compound & symmetry & case & theory & result & measured \\
\hline
orthorhombic Rb$_2$Te$_2$ & No. 55 & - & an independent-particle absorption spectrum (r2SCAN+rVV10, shifted to HSE06's gap) & calculated energy of the absorption threshold above the fundamental gap 0.57 eV; Δn(589 nm) 0.495; refractive index at a wavelength of 589 nm 2.31 & - \\
monoclinic BrMgTe & No. 10 & - & an independent-particle absorption spectrum (r2SCAN+rVV10, shifted to HSE06's gap) & calculated energy of the absorption threshold above the fundamental gap 1.65 eV; Δn(589 nm) 0.425; refractive index at a wavelength of 589 nm 2.45 & - \\
Zn4Sn2SeS3Cl8 & Pm & - & an independent-particle absorption spectrum (r2SCAN+rVV10, shifted to HSE06's gap) & calculated energy of the absorption threshold above the fundamental gap 0.62 eV; Δn(589 nm) 0.140; refractive index at a wavelength of 589 nm 2.20 & - \\
orthorhombic AgLaO$_6$Ti$_2$ & No. 65 & gap: own, wavelength: 589, thickness: 500 & r²SCAN & calculated energy of the absorption threshold above the fundamental gap 0.04 eV; calculated Kane energy at the minimum direct band gap 0.34 eV; refractive index at a wavelength of 589 nm 2.50; Δn(589 nm) 0.024 & - \\
monoclinic AlMoO$_4$ & No. 12 & - & an independent-particle absorption spectrum (r2SCAN, shifted to G0W0's gap) & calculated energy of the absorption threshold above the fundamental gap 0.18 eV; Δn(589 nm) 0.569; refractive index at a wavelength of 589 nm 2.57 & - \\
orthorhombic HfO$_{12}$Ti$_5$ & No. 65 & - & an independent-particle absorption spectrum (r2SCAN, shifted to HSE06's gap) & calculated energy of the absorption threshold above the fundamental gap 0.52 eV; Δn(589 nm) 0.206; refractive index at a wavelength of 589 nm 2.47 & - \\
MgHgAuAlO4 & P2/m & - & an independent-particle absorption spectrum (r2SCAN, shifted to HSE06's gap) & calculated energy of the absorption threshold above the fundamental gap 0.22 eV; Δn(589 nm) 0.517; refractive index at a wavelength of 589 nm 2.85 & - \\
Ti4O7 & P1 & gap: own, wavelength: 589, thickness: 30 & r2SCAN+U & calculated energy of the absorption threshold above the fundamental gap 0.05 eV; calculated Kane energy at the minimum direct band gap 0.01 eV; refractive index at a wavelength of 589 nm 2.07; Δn(589 nm) 0.653 & - \\
tetragonal BaS$_4$W & No. 88 & gap: G0W0, wavelength: 589, thickness: 500 & an independent-particle absorption spectrum (r2SCAN, shifted to G0W0's gap) & calculated energy of the absorption threshold above the fundamental gap 0.09 eV; refractive index at a wavelength of 589 nm 2.55; Δn(589 nm) 0.027 & - \\
orthorhombic CuHgISe & No. 51 & - & an independent-particle absorption spectrum (r2SCAN, shifted to HSE06's gap) & calculated energy of the absorption threshold above the fundamental gap 0.12 eV; Δn(589 nm) 0.582; refractive index at a wavelength of 589 nm 3.09 & - \\
Y2W3O12 & P-1 & gap: HSE06, wavelength: 420, thickness: 500 & an independent-particle absorption spectrum (r2SCAN, shifted to HSE06's gap) & calculated energy of the absorption threshold above the fundamental gap 0.13 eV; refractive index at a wavelength of 420 nm 1.91; Δn(420 nm) 0.063 & - \\
monoclinic GaIrPtS$_2$Si & No. 4 & gap: own, wavelength: 248, thickness: 500 & an independent-particle absorption spectrum (r2SCAN, shifted to HSE06's gap) & calculated energy of the absorption threshold above the fundamental gap 0.08 eV; refractive index at a wavelength of 248 nm 3.03; Δn(248 nm) 1.054 & - \\
hexagonal BP & No. 194 & - & an independent-particle absorption spectrum (r2SCAN, shifted to HSE06's gap) & calculated energy of the absorption threshold above the fundamental gap 0.13 eV; Δn(589 nm) 1.963; refractive index at a wavelength of 589 nm 3.03 & BP (F-43m): refractive index = 3.3 (at 496 nm, 298 K, Brewster angle) \\
monoclinic AlGa$_2$LiMg$_6$Te$_9$ & No. 8 & gap: HSE06, wavelength: 589, thickness: 500 & an independent-particle absorption spectrum (r2SCAN+rVV10, shifted to HSE06's gap) & calculated energy of the absorption threshold above the fundamental gap 0.28 eV; refractive index at a wavelength of 589 nm 2.71; Δn(589 nm) 0.171 & - \\
monoclinic Ba$_6$InO$_{32}$Y$_{17}$ & No. 6 & - & an independent-particle absorption spectrum (r2SCAN+rVV10, shifted to HSE06's gap) & calculated energy of the absorption threshold above the fundamental gap 0.83 eV; Δn(589 nm) 0.047; refractive index at a wavelength of 589 nm 2.06 & - \\
tetragonal LaN$_4$NbSr$_2$ & No. 114 & - & an independent-particle absorption spectrum (r2SCAN, shifted to HSE06's gap) & calculated energy of the absorption threshold above the fundamental gap 0.08 eV; Δn(589 nm) 0.269; refractive index at a wavelength of 589 nm 2.73 & - \\